Simulation summary

| formula | symmetry | system | theory | remark | energy of substitution [eV] |
|---|---|---|---|---|---|
| CuS₂SeY₄ | P2/m | selenium-site tellurium (TeSe), sublattice concentration 1/4 | r²SCAN | - | 1.4 |
| InN₆Sc₂Y₃ | C2 | yttrium-site strontium (SrY) (site 1 of 3), sublattice concentration 1/9 | PET-MAD-S 1.6 (machine-learned potential) | - | 3.4 |
| trigonal Cl₆InNa₃ | - | chlorine-site sulfur (SCl), sublattice concentration 1/24 | r2SCAN+rVV10 | doubtful: it includes the strain energy of another functional's geometry | 2.9 |
| YZnNiGe2 | I-4m2 | Zr substituting for Y, 1 in 5 | BEEF-vdW | doubtful: it includes the strain energy of another functional's geometry | 1.1 |
| cubic double perovskite AlNbO₆Sr₂ | - | niobium-site platinum (PtNb), sublattice concentration 1/4 | HSE06 | doubtful: it includes the strain energy of another functional's geometry | 10.3 |
| Zr5In | P-62m | Hf substituting for Zr (next to 2 In and 10 Zr), 1 in 30 | PBEsol | - | 0.1 |
| NbPd₂Pt₅ | I4/mmm | niobium-site tantalum (TaNb), sublattice concentration 1/5 | r2SCAN+D3(BJ) | - | -0.3 |
| K₂PbSe₄Zr | P2/m | selenium-site arsenic (AsSe) (6-fold site), sublattice concentration 1/16 | PBEsol | doubtful | 1.8 |
| G-phase Al₁₂Mn | - | aluminum-site cadmium (CdAl), sublattice concentration 1/24 | PBEsol | - | 0.6 |
| alpha-As₂Cu₂O₇ | - | oxygen-site nitrogen (NO) (site 1 of 4), sublattice concentration 1/28 | r2SCAN+D3(BJ)-ATM | not the ground state; doubtful: it includes the strain energy of another functional's geometry | 4.2 |
| BMg₃N₃ | P4/mmm | boron-site tin (SnB), sublattice concentration 1/4 | HSE06 | doubtful: it includes the strain energy of another functional's geometry | 6.5 |
| Sc6AlSn | P4/mmm | Pb substituting for Sn, 1 in 4 | PBEsol | - | 0.6 |